Computed values

Crystal	Space group	System	experiment	Method	Result
yttrium lanthanum aluminum oxide YLaAl2O6	P-3m1	-	-	PBE	density 4.871 g/cm³; mean distance to the nearest neighbour 1.959 Å; lattice constant a 3.611 Å; lattice constant c 11.40 Å; mean distance from the La site to its 6 nearest neighbours 2.380 Å
wurtzite cadmium(II) selenide	P63mc	uniaxially strained by -2% along [0001]	unstrained CdSe (wurtzite, P63mc): band gap 1.73 eV (at Γ)	PBEsol0	calculated smallest direct gap 1.953 eV
LiInTe2 (lithium indium ditelluride)	R3m	-	-	PBEsol	volume 31.8 Å³ per atom
tungsten molybdenum selenide W3MoSe8	Pmm2	-	-	SevenNet-l3i5+D3(BJ) (machine-learned potential)	volume 20.0 Å³ per atom